Calculations on polar orthorhombic (Pca21) Hf0.5Zr0.5O2 with Ce on 6.25% of the cation sites ((001) film at -1% biaxial strain, one quasi-random Hf15Zr15Ce2O64 cell, uniform polarization reversal with oxygen crossing the cation planes, through Pbcm) with DFT-PBEsol (remark: the same calculation in r2SCAN+rVV10 missed its lab check; real films switch at far lower fields) yield a theoretical intrinsic coercivity from the steepest slope of the polarization-reversal path, forward of 17.6 MV/cm and a homogeneous-switching coercive field from the path's steepest slope, backward of 17.7 MV/cm.
Calculations on wurtzite-structure Al0.83Sc0.17N with 4.17% of its cation sites occupied by Y (no applied stress, one quasirandom Al38Sc8Y2N48 supercell, single-domain homogeneous reversal by way of the h-BN-type structure) with DFT-r2SCAN (remark: the same calculation in r2SCAN+rVV10 missed its lab check; real films switch at far lower fields) yield a theoretical intrinsic coercivity from the steepest slope of the polarization-reversal path, forward of 22.6 MV/cm and a homogeneous-switching coercive field from the path's steepest slope, backward of 22.5 MV/cm.